Simulation summary

An As_Al center in aluminum nitride (AlN) (charge -2, atom: N with 3 Al at 1.84 to 1.88 Å and 1 As at 2.02 Å, 2.0 Å from the defect) was studied in PBEsol ΔSCF on r2SCAN geometries (remark: such values missed their lab check), where its N 1s core-level shift (CLS) referenced to the ideal bulk crystal equals -1.17 eV. gas-phase ligand exchange between MoOF4 and SiH(CH3)3 to form MoH(O)F3 and SiF(CH3)3 was studied in ωB97M-V//ωB97X-D3(BJ) (remark: not checked against measurements), where its 298 K reaction enthalpy equals -48.1 kJ/mol, its ΔG_r at 1 bar and 100 °C equals -54.2 kJ/mol, its ΔG_r at 1 bar and 200 °C equals -55.9 kJ/mol, its ΔG_r at 1 bar and 300 °C equals -57.7 kJ/mol and its ΔG_r at 1 bar and 400 °C equals -59.5 kJ/mol. Within harmonic transition-state theory on optB88-vdW//rev-vdW-DF2, CCHCHCHC* → CCHCHCC* + H* on Rh(211) (remark: the same calculation in rev-vdW-DF2 missed its lab check on barriers) is found to have a lg(k_fwd/s⁻¹) at 200 °C of 2.6, a lg(k_fwd/s⁻¹) at 300 °C of 4.5, a lg(k_fwd/s⁻¹) at 400 °C of 5.9 and a 300 °C reverse rate constant per site at unit coverages, log10(k/s⁻¹) of 7.5. the gas-phase dissociative ionization e⁻ + ZrCl3(OEt) → ZrCl2(OEt) + Cl⁺ + 2 e⁻ was studied in PBE0-D3(BJ)//ωB97X-D3(BJ) (remark: not checked against measurements), where its thermochemical threshold at 0 K equals 17.94 eV. The reaction O-[C5H13O2Si]* + Hf(NEtMe)4 → O-Hf(NEtMe)3* + [C5H13O2Si]NEtMe (Hf(NEtMe)4 = tetrakis(ethylmethylamido)hafnium) at a full inhibitor layer of trimethoxy(propyl)silane (bound by Si(nPr)(OMe)3 + H* → SiC5H13O2* + CH4O; 2.8 per nm²), less one molecule per cell, on amorphous SiO2 surface with an OH density of 4.1 nm⁻² (lateral cell area 1.45 nm², under 10 Pa of gas) was studied in transition-state theory on r2SCAN+rVV10 (remark: not checked against measurements; crowded by its periodic images; one patch of a glass that a learned potential made; the slab has a lower form; with estimated vibrations), where its log10(A / s⁻¹) for the reaction from the adsorbed state at 250 °C equals 8.7 and its common logarithm of the forward reaction rate coefficient (per second, from the adsorbed state) at 250 °C equals -13.8. Within transition-state theory on r2SCAN-D4//PBE0-D3(BJ), the gas-phase reaction MoO2(tBu-amd)2 + H2 → MoO2H(tBu-amd) + HtBu-amd (tBu-amd: N,N'-di-tert-butylacetamidinato) (remark: not checked against measurements) is found to have a lg(k′/s⁻¹) at 200 °C and 100 Pa coreactant partial pressure, pseudo-first-order of -11.0, a lg(k′/s⁻¹) at 300 °C and 100 Pa coreactant partial pressure, pseudo-first-order of -8.5 and a lg(k′/s⁻¹) at 400 °C and 100 Pa coreactant partial pressure, pseudo-first-order of -6.8. Within ωB97M-V//PBE0-D3(BJ), the gas-phase reaction SiMe → Si + Me is found to have a DH_298 (bond dissociation enthalpy) of 299.0 kJ/mol, a ΔG_rxn at 298 K and 1 bar of 265 kJ/mol, a ΔG_rxn at 500 K and 1 bar of 241 kJ/mol and a ΔG_rxn at 700 K and 1 bar of 217 kJ/mol. Within scalar-relativistic CCSD(T), a pair of neutral Rh and Cd atoms in vacuum (lowest state found, referenced to the free atoms) (remark: not checked against measurements) is found to have a pair potential V(r) at r = 0.9 Å of 362.6 eV, a pair potential V(r) at r = 1 Å of 232.6 eV, a pair potential V(r) at r = 1.1 Å of 151.9 eV, a pair potential V(r) at r = 1.2 Å of 99.69 eV, a pair potential V(r) at r = 1.3 Å of 65.16 eV and a pair potential V(r) at r = 1.4 Å of 42.71 eV.